cubic niobium phosphide (NbP) [Fm-3m]
functional: DFT-PBE
volume per atom: 16.3 Å3/atom

monoclinic zinc tin fluoride (ZnSnF6) [Pm], -4.5% biaxial strain in the (100) plane, other dimensions held
functional: DFT-PBE
remark: doubtful
total energy per atom referenced to zero strain: 23.89 meV atom⁻¹

tetragonal ordered Ge0.5Si2.5N4 [I-4], +2% biaxial strain in the (110) plane
functional: DFT-r2SCAN
electron effective mass: 0.69 m₀

trigonal Al3PAs2 [P3m1], -3% uniaxial strain along [11-20], other dimensions held
functional: GFN1-xTB (tight binding)
total energy per atom referenced to zero strain: 7.634 meV atom⁻¹
uniaxial stress (tension positive): -3.915 GPa

BaTi2SnO6 [P4/mmm]
functional: DFT-HSE06
calculated minimum vertical band gap: 2.551 eV

tetragonal Ca2Rb2AsSb [P4mm], +1.5% biaxial strain in the (001) plane, other dimensions held
functional: HSE06@PBE
calculated minimum vertical band gap: 2.054 eV

MoTaS2Se2, 2D sheet
functional: SevenNet-0 (machine-learned potential)
E_f: -0.88 eV/atom

monoclinic ordered Sn0.625Si0.375 [Cm]
functional: DFT-r2SCAN
volume per atom: 29.1 Å3/atom

Co5PdGe2Si [Amm2]
functional: DFT-PBE
calculated band gap: 0.00 eV

MgLa2CrO6 [R-3]
functional: PBE+U
electronic DOS in a window of about ±0.2 eV centered on the Fermi energy: 0.474 states/eV per atom
spin polarization near the Fermi level: 100 %
largest on-site spin moment: 2.215 μ_B

orthorhombic ordered Ga0.25Al0.75N [Pmc21], Pmc21 order with 42% unlike pairs
functional: MACE-MPA-0 (machine-learned potential)
E_f: -1.23 eV/atom

tetragonal Ta2La3N3O4 [I-4m2]
functional: DFT-PBE
electronic DOS in a window of about ±0.4 eV centered on the Fermi energy: 0.267 states/eV per atom

BaSr2Hf3O9 [P-3m1]
functional: MACE-MPA-0 (machine-learned potential)
modulus of rigidity (Hill average): 96.81 GPa
Hill-averaged Young's modulus: 242.2 GPa
C11: 288.7 GPa
C12: 95.13 GPa
C13: 104.0 GPa
C33: 275.0 GPa

tetragonal ordered W0.5Mo0.5O3 [P4/n], +2.4% biaxial strain in the (001) plane, other dimensions held
functional: DFT-PBEsol
remark: doubtful
total energy per atom referenced to zero strain: 5.066 meV atom⁻¹

orthorhombic Fe-Co-Pd compound Fe2CoPd [Pmmm]
functional: DFT-PBEsol
mass density: 9.528 g/cm^3
mean distance to the closest neighbouring atom: 2.486 Å
cell length a: 2.666 Å
lattice parameter b: 3.395 Å
c-axis lattice parameter: 5.334 Å
average distance from the Pd site to its 8 nearest neighbors: 2.600 Å

monoclinic Au-Fe compound Au3Fe [C2/m]
functional: MACE-MPA-0 (machine-learned potential)
volume per atom: 16.8 Å3/atom